{"compound": "amorphous In-Ga-Zn-O (In:Ga:Zn = 2:1:1)", "system": "O atom (neighbours Zn at 1.99 Å (which has 4 O), In at 2.08 Å (5 O), In at 2.08 Å (5 O); 2.75 Å from the defect) at an O vacancy (charge 0; the missing O was bonded to 1 In and 2 Ga; nearest metals Ga at 1.6 Å, Ga at 1.6 Å, In at 2.1 Å, Zn at 3.2 Å and In at 3.2 Å), smeared by 1 eV, energy axis anchored to the peak position measured for ZnO", "method": "r2SCAN with half a core hole", "remark": "such values missed their lab check; a learned potential made the glass", "oxygen K-edge XAS onset (0.25 Mb cross-section threshold) [eV]": 530.78, "O K-edge absorption centroid position in the 528–548 eV window [eV]": 537.92, "position of the 1st of 3 absorption peaks at the O K edge [eV]": 532.7, "O K-edge NEXAFS peak energy (2nd peak out of 3) [eV]": 535.2, "E_peak (O K-edge absorption, peak 3 of 3) [eV]": 537.2}
{"compound": "monoclinic HfO₂", "system": "Cᵢ center, net magnetization 1 μB (q = -1), 0 μB (q = -2), metastable geometry for q = -1", "method": "HSE06", "remark": "one charge is never the lowest (negative U); such barriers missed their lab check, and real ones can be far lower", "classical electron capture barrier at charge -1 from the configuration coordinate diagram [eV]": 0.32, "Marcus barrier for conduction-band electron capture by the -1 charge state [eV]": 0.30}
{"compound": "a-In₂O₃", "system": "O atom (bonded to 3 In; 3.52 Å from the defect) at an O vacancy (charge +2; the missing O was bonded to 3 In; nearest metals In at 2.1 Å, In at 2.1 Å, In at 2.3 Å, In at 3.5 Å and In at 3.6 Å)", "method": "LAK on r2SCAN geometries", "remark": "such values missed their lab check; a learned potential made the glass; includes a lasting rearrangement of the glass", "electric quadrupole coupling constant C_Q of the O-17 nucleus [MHz]": 4.19}
{"compound": "a-InGaZnO₄ at a low density of 5.24 g/cm³", "system": "O atom (of a hydroxyl; neighbours In at 2.12 Å (which has 5 O), Zn at 2.19 Å (5 O), In at 2.32 Å (5 O); H at 0.967 Å; 0.97 Å from the defect) at interstitial H (charge -1; as a hydroxyl; nearest metals Zn at 2.4 Å, In at 2.7 Å, Zn at 2.8 Å, In at 2.9 Å and In at 2.9 Å)", "method": "HSE06 ΔSCF on r2SCAN geometries", "remark": "a learned potential made the glass; it may ionize in a larger cell; metals trap two of the electrons, and in HSE06 such forms are almost never as stable as charge +1; without the cell's charged background, about 0.2 eV higher per unit of positive charge", "ΔBE(O 1s) relative to the O mean in the defect-free film [eV]": 1.36}